Computed values

r2SCAN gives Ba2CdIn (Fm-3m) a density of 5.430 g cm⁻³, an average distance from each atom to its closest neighbor of 3.680 Å, a length of lattice vector a of 8.499 Å and a ⟨dNN⟩ (Cd site, 8-fold coordination) of 3.680 Å.
r2SCAN gives Al2H5F (C2) a density of 1.824 g cm⁻³, an average distance from each atom to its closest neighbor of 1.713 Å, a length of lattice vector a of 7.989 Å, a unit-cell edge length b of 4.477 Å, a unit-cell edge length c of 4.687 Å and an interaxial angle β in the conventional cell of 122.1 degrees.
r2SCAN predicts that In2BSb3 (P3m1) has a density of 5.693 g cm⁻³, an average distance from each atom to its closest neighbor of 2.568 Å, a length of lattice vector a of 4.339 Å, a unit-cell edge length c of 21.67 Å and a ⟨dNN⟩ (B site, 4-fold coordination) of 2.512 Å.
r2SCAN gives Rb5KSOTe (P4mm) a density of 2.623 g cm⁻³, an average distance from each atom to its closest neighbor of 2.960 Å, a length of lattice vector a of 5.818 Å, a unit-cell edge length c of 12.01 Å and a K-site bond distance averaged over the first neighbor shell of 2.519 Å.
r2SCAN gives CaCuZn2 (R3m) a density of 4.951 g cm⁻³, an average distance from each atom to its closest neighbor of 2.586 Å, a length of lattice vector a of 4.237 Å and a ⟨dNN⟩ (Cu site, 10-fold coordination) of 2.775 Å.
r2SCAN predicts that V2WGe2Si4 (C222) has a density of 7.461 g cm⁻³, an average distance from each atom to its closest neighbor of 2.482 Å, a length of lattice vector a of 4.670 Å, a unit-cell edge length b of 8.058 Å, a unit-cell edge length c of 6.426 Å and a ⟨dNN⟩ (V site, 14-fold coordination) of 2.774 Å.
HSE06 predicts that K2CaPbBr6 (R3) has a density of 3.587 g cm⁻³, an average distance from each atom to its closest neighbor of 3.001 Å, a length of lattice vector a of 7.974 Å, a unit-cell edge length c of 20.30 Å and a ⟨dNN⟩ (K site, 6-fold coordination) of 3.355 Å.
PBEsol gives Dy2CuAu (Fm-3m) a density of 11.37 g cm⁻³, an average distance from each atom to its closest neighbor of 3.028 Å, a length of lattice vector a of 6.993 Å and a ⟨dNN⟩ (Dy site, 8-fold coordination) of 3.028 Å.